Computed values

Task: estimate the DFT-r2SCAN result for YZrB4 (P6/mmm) (2 + 2 superlattice).
Answer: volume 11 Å³/atom

Task: estimate the DFT-PBEsol result for tetragonal Pd4S (palladium sulfide) (P-42_1c) (+1.2% [100] uniaxial strain) (remark: without LO-TO splitting).
Answer: highest zone-center phonon frequency 322 cm-1

Q: What does DFT-HSE06 give for monoclinic Ag2CuGaF6 (silver copper gallium fluoride) (C2/m) (remark: doubtful: it relaxed to a cell whose proportions differ from the given one's by over 8%)?
A: The volume is 15 Å³/atom.

Q: What does DFT-HSE06 give for cubic GaO (gallium oxide) (F-43m) (remark: doubtful: it includes the strain energy of another functional's geometry)?
A: The energy relative to the Immm structure is 677.8 meV/atom.

Q: What does DFT-PBEsol give for tetragonal As4 Cd1 Ge2 Mg1 (I-4)?
A: The lowest optical phonon at the zone centre (negative if imaginary) is 49.93 cm⁻¹.

Task: estimate the DFT-HSE06 result for triclinic Ti-Ta-Cr-Mo compound Ti4Ta4CrMo (P-1).
Answer: density of states within about 0.4 eV of the Fermi level 0.862 states/eV per atom, highest zone-centre vibration of the computed cell 288.1 cm⁻¹ and energy of mixing from Ti2Ta2Mo and Ti2Ta2Cr in the C2/m structure 7.490 meV/atom

Task: estimate the DFT-r2SCAN result for Lu2MnCo2 (Immm).
Answer: density of states within about 0.2 eV of the Fermi level 0.740 states/eV per atom, spin polarisation near the Fermi level -25.21 % and largest spin moment on one atom 3.610 μB

Task: estimate the HSE12 result for TiNbCN (P-3m1).
Answer: calculated band gap 0.0 eV